First-principles data

When HfFeAl5 (P4/mmm) (-3.6% (110) biaxial strain) is calculated with rSCAN (remark: doubtful: the average over energy may be far from the value at the Fermi level itself, and can even change the other way), the density of states within about 0.2 eV of the Fermi energy is 0.346 states/eV per atom.
We ran BEEF-vdW on 3R-TaS2 (R3m) ((0001)-plane biaxial strain: +1%, cell clamped out of plane) and found that its density of states within about 0.2 eV of the Fermi energy is 0.837 states/eV per atom, its average band velocity magnitude at E_F is 2.372 10⁵ m/s, its energy relative to the unstrained structure is 2.972 meV per atom and its average in-plane normal stress (+ tensile, − compressive) is 2.300 GPa.
We ran TASK on MnNbZn4 (F-43m) and found that its density of states within about 0.2 eV of the Fermi energy is 0.245 states/eV per atom, its spin polarization ratio near the Fermi energy is 37.95 % and its maximum atom-resolved spin moment is 3.941 Bohr magnetons.
When ZrAu3 (Pmmn) (+1.5% (010) biaxial strain) is calculated with OFR2, the density of states within about 0.2 eV of the Fermi energy is 0.525 states/eV per atom.
When Ag3Ga2 (C2/m) is calculated with hybrid DFT (HSE06), the density of states within about 0.2 eV of the Fermi energy is 0.206 states/eV per atom.
We ran AM05 on Y2Au4In3 (P-3m1) (fixed Y2Ni4In3 cell) and found that its density of states within about 0.2 eV of the Fermi energy is 0.306 states/eV per atom.
When MoCo (Pnma) is calculated with DFT-PBEsol, the density of states within about 0.2 eV of the Fermi energy is 1.142 states/eV per atom, the Hill shear modulus is 109.7 GPa, the modulus of elasticity (Hill average) is 291.1 GPa, the Poisson's ratio (Hill) is 0.326, the isotropic aggregate V_P is 6.447 km/s and the aggregate shear-wave velocity V_S is 3.274 km/s.
When TiCrAs2 (Pmc2_1) is calculated with MS-B86bl, the density of states within about 0.2 eV of the Fermi energy is 0.609 states/eV per atom, the spin polarization ratio near the Fermi energy is -4.88 % and the maximum atom-resolved spin moment is 2.682 Bohr magnetons.
We ran DFT (LDA) on Pd2B (Pnnm) (+2.25% (001) biaxial strain) and found that its density of states within about 0.2 eV of the Fermi energy is 0.285 states/eV per atom.
When AlP (P63/mmc) is calculated with DFT (LDA), the density of states within about 0.2 eV of the Fermi energy is 0.180 states/eV per atom and the average band velocity magnitude at E_F is 4.277 10⁵ m/s.
We ran hybrid DFT (HSE06) on Nb2TiMo (P4/mmm) and found that its density of states within about 0.2 eV of the Fermi energy is 0.950 states/eV per atom and its average band velocity magnitude at E_F is 5.166 10⁵ m/s.
We ran LAK on Y2BiO2 (I4/mmm) (at 2.5 GPa) and found that its density of states within about 0.2 eV of the Fermi energy is 0.112 states/eV per atom.
We ran DFT (r2SCAN) on AgAu3Pb (C2/c) (remark: doubtful: it relaxed to a cell whose proportions differ from the given one's by over 8%) and found that its density of states within about 0.2 eV of the Fermi energy is 0.253 states/eV per atom.
We ran DFT (r2SCAN) on Ru2NiSn (P4/mmm) and found that its density of states within about 0.2 eV of the Fermi energy is 0.703 states/eV per atom and its average band velocity magnitude at E_F is 3.358 10⁵ m/s.
We ran hybrid DFT (HSE06) on CoRu2 (Cmcm) and found that its density of states within about 0.2 eV of the Fermi energy is 0.753 states/eV per atom.
When SrAuAs (P-6m2) (+1.6% (0001) biaxial strain) is calculated with DFT (r2SCAN), the density of states within about 0.2 eV of the Fermi energy is 0.033 states/eV per atom, the energy relative to the unstrained structure is 7.206 meV per atom and the average in-plane normal stress (+ tensile, − compressive) is 2.878 GPa.
When Ru7Co (Fm-3m) (+0.8% (001) biaxial strain) is calculated with DFT (LDA), the density of states within about 0.2 eV of the Fermi energy is 1.041 states/eV per atom, the energy relative to the unstrained structure is 2.810 meV per atom and the average in-plane normal stress (+ tensile, − compressive) is 4.514 GPa.
We ran DFT (r2SCAN) on Ti4CoCu3 (Pmm2) (fixed Sc4CoCu3 cell) and found that its density of states within about 0.2 eV of the Fermi energy is 1.255 states/eV per atom.
When W2Si3C5 (Imm2) is calculated with DFT (r2SCAN), the density of states within about 0.2 eV of the Fermi energy is 0.366 states/eV per atom.
We ran OFR2 on BaPdZn3 (Pm-3m) (at 6 GPa) and found that its density of states within about 0.2 eV of the Fermi energy is 0.485 states/eV per atom.
We ran DFT-PBEsol on Ag2AlH5 (P4/mmm) (on the lattice of Na2AlH5) and found that its density of states within about 0.2 eV of the Fermi energy is 0.072 states/eV per atom.
When SnSi6C3 (R3m) is calculated with mBEEF, the density of states within about 0.2 eV of the Fermi energy is 0.161 states/eV per atom.
When WV2S6 (C2/m) is calculated with r2SCAN+rVV10, the density of states within about 0.2 eV of the Fermi energy is 0.378 states/eV per atom.
We ran DFT (LDA) on Co3CuAl2 (P3m1) (at 4.5 GPa) and found that its density of states within about 0.2 eV of the Fermi energy is 0.966 states/eV per atom, its spin polarization ratio near the Fermi energy is -17.41 % and its maximum atom-resolved spin moment is 1.050 Bohr magnetons.